Calculated properties

Formula & Case & Theory & Remark & Transition-state energy relative to the isolated neutral site and gas-phase HCl [eV] \\
\hline
regular Si-Si bond site near the interface in model 3 of the SiO$_{2}$/Si(001) stack & 1.6 Å into the Si from interface 1, total charge 0, reaction: Si-Si + HCl → Si-Cl + H-Si & RPBE & one path at one site in one model; more than one step, with one saddle converged; not checked against measurements & 2.67 \\
an O vacancy near the interface of SiO2 on Si0.75Ge0.25(001) strained to Si & 0.9 Å into the Si0.75Ge0.25 from interface 1, total charge 0, reaction: Si-Si + HCl → Si-Cl + H-Si & r2SCAN+rVV10 & one path at one site in one model; an end point may not be fully relaxed; more than one step, with one saddle converged; not checked against measurements & 0.78 \\